{"compound": "initially bare Cu(110), after adsorbing 8.4 Cl per nm²", "system": "reaction HCl(g) → Cl(surface) + 1/2 H2(g), 0.72 nm² cell", "method": "rev-vdW-DF2//r²SCAN+rVV10", "remark": "r2SCAN+rVV10 missed its lab check", "mean ΔE_rxn from zero up to this coverage [eV]": -1.12}
{"compound": "half-OH, half-H terminated Si(100)-(2×1) surface (one of each per dimer, every OH on the same side of the row) with Cl in place of 2.5 OH per nm²", "system": "reaction OH(surface) + HCl(g) → Cl(surface) + H2O(g), lateral cell area of 1.18 nm²", "method": "rev-vdW-DF2//r²SCAN+rVV10", "remark": "r2SCAN+rVV10 missed its lab check on metals", "mean ΔE_rxn from zero up to this coverage [eV]": -0.21, "mean reaction energy between 1.7 nm⁻² and this coverage [eV]": -0.18}
{"compound": "SiO2(101) (α-cristobalite, starting termination 4.9 F/nm², then O → 2 F at 2.5 sites/nm²)", "system": "reaction O(surface) + 2 HF(g) → 2 F(surface) + H2O(g), lateral cell area of 1.63 nm²", "method": "HSE06//r²SCAN+rVV10", "remark": "not checked against measurements", "mean ΔE_rxn from zero up to this coverage [eV]": -0.74, "mean reaction energy between 1.8 nm⁻² and this coverage [eV]": -1.21}
{"compound": "fluorinated (010) face of β-phase Ga2O3 in a rearranged configuration with both terminal and bridging F atoms, after adsorbing 5.8 molecules of HF per square nanometer", "system": "reaction HF(g) → HF(surface, split or whole), lateral cell area of 1.37 nm²", "method": "rev-vdW-DF2//r²SCAN+rVV10", "remark": "not checked against measurements; a rebuilt layer, which a real surface needn't reach", "mean ΔE_rxn from zero up to this coverage [eV]": -0.96, "mean reaction energy between 4.4 nm⁻² and this coverage [eV]": -0.98}
{"compound": "initially bare MgO(100), after replacing 5.7 O per nm² by 2 Br each", "system": "reaction O(surface) + 2 HBr(g) → 2 Br(surface) + H2O(g), lateral cell area of 1.41 nm²", "method": "r²SCAN+rVV10", "remark": "not checked against measurements; a rebuilt layer, which a real surface needn't reach", "mean ΔE_rxn from zero up to this coverage [eV]": -0.86, "mean reaction energy between 2.8 nm⁻² and this coverage [eV]": -0.65}
{"compound": "cubic TaN(100) + 1.3 Cl/nm² (adsorbed on the bare surface)", "system": "reaction 1/2 Cl2(g) → Cl(surface), lateral cell area of 0.77 nm²", "method": "rev-vdW-DF2//r²SCAN+rVV10", "remark": "not checked against measurements; the starting surface has a lower form", "mean ΔE_rxn from zero up to this coverage [eV]": -2.82}
{"compound": "initially bare TiN(100), after replacing 8.4 N per nm² by 3 F each", "system": "reaction N(surface) + 3 HF(g) → 3 F(surface) + NH3(g), lateral cell area of 0.71 nm²", "method": "r²SCAN+rVV10", "remark": "not checked against measurements; a rebuilt layer, which a real surface needn't reach", "mean ΔE_rxn from zero up to this coverage [eV]": -3.41, "mean reaction energy between 5.6 nm⁻² and this coverage [eV]": -2.55}
{"compound": "AlN(0001) with 75% of the surface Al atoms terminated by NH2 and 25% by NH3, after replacement of 1.0 NH2/nm² with Br", "system": "reaction NH2(surface) + HBr(g) → Br(surface) + NH3(g), lateral cell area of 1.00 nm²", "method": "HSE06//r²SCAN+rVV10", "remark": "not checked against measurements; the polar slab has an unscreened field", "mean ΔE_rxn from zero up to this coverage [eV]": -0.90}
{"compound": "amorphous HfO2 with 6.7 OH per nm², after replacing 5.0 OH per nm² by F", "system": "reaction OH(surface) + HF(g) → F(surface) + H2O(g), 1.20 nm² cell", "method": "RPBE//r²SCAN+rVV10", "remark": "not checked against measurements; a rebuilt layer, which a real surface needn't reach; one patch of a glass that a learned potential made", "mean ΔE_rxn from zero up to this coverage [eV]": -0.55, "mean reaction energy between 3.3 nm⁻² and this coverage [eV]": -0.40}
{"compound": "initially bare wurtzite ZnO(10-10), after replacing 8.9 O per nm² by 2 F each", "system": "reaction O(surface) + F2(g) → 2 F(surface) + 1/2 O2(g), 1.34 nm² cell", "method": "HSE06//r²SCAN+rVV10", "remark": "not checked against measurements", "mean ΔE_rxn from zero up to this coverage [eV]": -4.58}
{"compound": "initially bare InP(110), after adsorbing 5.4 F per nm²", "system": "reaction HF(g) → F(surface) + 1/2 H2(g), 1.47 nm² cell", "method": "HSE06//r²SCAN+rVV10", "remark": "r2SCAN+rVV10 missed its lab check on metals; a rebuilt layer, which a real surface needn't reach", "mean ΔE_rxn from zero up to this coverage [eV]": -0.46}
{"compound": "F-covered W(110) at a coverage of 4.7 F atoms/nm², starting from the clean surface", "system": "reaction F(g) → F(surface), lateral cell area of 0.85 nm²", "method": "RPBE//r²SCAN+rVV10", "remark": "r2SCAN+rVV10 missed its lab check", "mean ΔE_rxn from zero up to this coverage [eV]": -4.48}
{"compound": "(0001) surface of 4H-polytype SiC after Cl displaces 3.1 OH per nm² from an adlayer of one OH on each top Si", "system": "reaction OH(surface) + 1/2 Cl2(g) → Cl(surface) + 1/2 O2(g) + 1/2 H2(g), lateral cell area of 0.98 nm²", "method": "r²SCAN+rVV10", "remark": "this method missed its lab check on metals; on the hexagonally stacked one of this polytype's two terraces; the starting surface has a lower form", "mean ΔE_rxn from zero up to this coverage [eV]": 1.94}
{"compound": "initially bare C-type (bixbyite) Y2O3(111) after HF adsorption to a surface coverage of 0.5 per square nanometer", "system": "reaction HF(g) → HF(surface, split or whole), lateral cell area of 1.94 nm²", "method": "rev-vdW-DF2//r²SCAN+rVV10", "remark": "not checked against measurements", "mean ΔE_rxn from zero up to this coverage [eV]": -2.82}
{"compound": "initially bare Al(110), after adsorbing 4.4 N per nm²", "system": "reaction 1/2 N2(g) → N(surface), 0.90 nm² cell", "method": "rev-vdW-DF2//r²SCAN+rVV10", "remark": "r2SCAN+rVV10 missed its lab check; a rebuilt layer, which a real surface needn't reach", "mean ΔE_rxn from zero up to this coverage [eV]": -1.62, "mean reaction energy between 2.2 nm⁻² and this coverage [eV]": -1.75}
{"compound": "rearranged NH2/NH-terminated amorphous Si3N4 after replacement of 3.4 NH2/nm² with Br", "system": "reaction NH2(surface) + 1/2 Br2(g) → Br(surface) + 1/2 N2(g) + H2(g), lateral cell area of 1.16 nm²", "method": "rev-vdW-DF2//r²SCAN+rVV10", "remark": "not checked against measurements; a rebuilt layer, which a real surface needn't reach; its edge-sharing tetrahedra may be unusually reactive; one patch of a glass that a learned potential made", "mean ΔE_rxn from zero up to this coverage [eV]": 0.08}
{"compound": "fluorinated (001) surface of monoclinic ZrO2, with 7.5 bridging F per nm², after adsorbing 1.9 HF per nm²", "system": "reaction HF(g) → HF(surface, split or whole), lateral cell area of 1.07 nm²", "method": "rev-vdW-DF2//r²SCAN+rVV10", "remark": "not checked against measurements", "mean ΔE_rxn from zero up to this coverage [eV]": -1.41, "mean reaction energy between 0.9 nm⁻² and this coverage [eV]": -1.50}
{"compound": "H-covered Ru(0001) at a coverage of 11.9 H atoms/nm², starting from the clean surface", "system": "reaction H(g) → H(surface), lateral cell area of 0.76 nm²", "method": "RPBE//r²SCAN+rVV10", "remark": "r2SCAN+rVV10 missed its lab check", "mean ΔE_rxn from zero up to this coverage [eV]": -2.70}
{"compound": "initially clean Ge(100)-p(2×2) with buckled dimers after adsorption of 3.1 Cl atoms per nm²", "system": "reaction HCl(g) → Cl(surface) + 1/2 H2(g), lateral cell area of 1.28 nm²", "method": "r²SCAN+rVV10", "remark": "this method missed its lab check on metals", "mean ΔE_rxn from zero up to this coverage [eV]": -1.30}
{"compound": "GaN(0001) with 75% of the surface Ga atoms terminated by OH and 25% by H2O, after replacement of 8.6 OH/nm² with F", "system": "reaction OH(surface) + 1/2 F2(g) → F(surface) + 1/2 O2(g) + 1/2 H2(g), lateral cell area of 1.05 nm²", "method": "RPBE//r²SCAN+rVV10", "remark": "not checked against measurements; the polar slab has an unscreened field; the starting surface has a lower form", "mean ΔE_rxn from zero up to this coverage [eV]": -0.64}
{"compound": "N-covered Ir(111) at a coverage of 3.9 N atoms/nm², starting from the clean surface", "system": "reaction N(g) → N(surface), lateral cell area of 0.76 nm²", "method": "r²SCAN+rVV10", "remark": "this method missed its lab check", "mean ΔE_rxn from zero up to this coverage [eV]": -5.04}
{"compound": "Cl-covered Ag(100) at a coverage of 9.0 Cl atoms/nm², starting from the clean surface", "system": "reaction Cl(g) → Cl(surface), lateral cell area of 1.33 nm²", "method": "r²SCAN+rVV10", "remark": "this method missed its lab check; a rebuilt layer, which a real surface needn't reach", "mean ΔE_rxn from zero up to this coverage [eV]": -3.07}
{"compound": "initially bare Mo(110), after adsorbing 28.6 H per nm²", "system": "reaction 1/2 H2(g) → H(surface), 0.84 nm² cell", "method": "r²SCAN+rVV10", "remark": "this method missed its lab check; a rebuilt layer, which a real surface needn't reach", "mean ΔE_rxn from zero up to this coverage [eV]": -0.36, "mean reaction energy between 21.5 nm⁻² and this coverage [eV]": 0.19}
{"compound": "initially bare Au(100), after adsorbing 17.8 Br per nm²", "system": "reaction Br(g) → Br(surface), 1.34 nm² cell", "method": "rev-vdW-DF2//r²SCAN+rVV10", "remark": "r2SCAN+rVV10 missed its lab check; a rebuilt layer, which a real surface needn't reach", "mean ΔE_rxn from zero up to this coverage [eV]": -1.84}
{"compound": "clean NiAl(110) surface after uptake of 13.0 S atoms/nm²", "system": "reaction H2S(g) → S(surface) + H2(g), lateral cell area of 0.92 nm²", "method": "rev-vdW-DF2//r²SCAN+rVV10", "remark": "r2SCAN+rVV10 missed its lab check; a rebuilt layer, which a real surface needn't reach", "mean ΔE_rxn from zero up to this coverage [eV]": -1.12}
{"compound": "clean RuAl(110) surface after uptake of 16.0 Cl atoms/nm²", "system": "reaction HCl(g) → Cl(surface) + 1/2 H2(g), lateral cell area of 1.00 nm²", "method": "RPBE//r²SCAN+rVV10", "remark": "r2SCAN+rVV10 missed its lab check; a rebuilt layer, which a real surface needn't reach; r2SCAN+rVV10's magnetism here may be an artefact", "mean ΔE_rxn from zero up to this coverage [eV]": -0.40}
{"compound": "initially clean rutile TiO2(110) with 1.7 adsorbed HF molecules per nm²", "system": "reaction HF(g) → HF(surface, split or whole), lateral cell area of 1.15 nm²", "method": "RPBE//r²SCAN+rVV10", "remark": "not checked against measurements; a rebuilt layer, which a real surface needn't reach; sensitive to the slab's thickness", "mean ΔE_rxn from zero up to this coverage [eV]": -0.99, "mean reaction energy between 0.9 nm⁻² and this coverage [eV]": -0.97}
{"compound": "fluorinated bixbyite In2O3(111) with 3.4 bridging F/nm², after substituting 2 F for each of 2.3 O/nm²", "system": "reaction O(surface) + 2 HF(g) → 2 F(surface) + H2O(g), lateral cell area of 1.78 nm²", "method": "HSE06//r²SCAN+rVV10", "remark": "not checked against measurements; a rebuilt layer, which a real surface needn't reach", "mean ΔE_rxn from zero up to this coverage [eV]": -1.20, "mean reaction energy between 1.7 nm⁻² and this coverage [eV]": -1.14}
{"compound": "initially bare amorphous InGaZnO4, after replacing 12.0 O per nm² by S", "system": "reaction O(surface) + 1/2 S2(g) → S(surface) + 1/2 O2(g), 1.16 nm² cell", "method": "r²SCAN+rVV10", "remark": "not checked against measurements; a rebuilt layer, which a real surface needn't reach; one patch of a glass that a learned potential made; the slab may be too thin", "mean ΔE_rxn from zero up to this coverage [eV]": 0.85}
{"compound": "H-covered Ni(100) at a coverage of 1.0 H atoms/nm², starting from the clean surface", "system": "reaction H(g) → H(surface), lateral cell area of 0.96 nm²", "method": "RPBE//r²SCAN+rVV10", "remark": "r2SCAN+rVV10 missed its lab check", "mean ΔE_rxn from zero up to this coverage [eV]": -2.64}
{"compound": "I-covered Pt(111) at a coverage of 5.0 I atoms/nm², starting from the clean surface", "system": "reaction HI(g) → I(surface) + 1/2 H2(g), lateral cell area of 0.80 nm²", "method": "RPBE//r²SCAN+rVV10", "remark": "r2SCAN+rVV10 missed its lab check; r2SCAN+rVV10's magnetism here may be an artefact", "mean ΔE_rxn from zero up to this coverage [eV]": -0.90}
{"compound": "monolayer MoS2, after adsorbing 5.7 H per nm²", "system": "reaction H(g) → H(surface), 1.40 nm² cell", "method": "HSE06//r²SCAN+rVV10", "remark": "not checked against measurements; this coverage is unstable against its neighbours, or a lower structure was missed", "mean ΔE_rxn from zero up to this coverage [eV]": -0.89}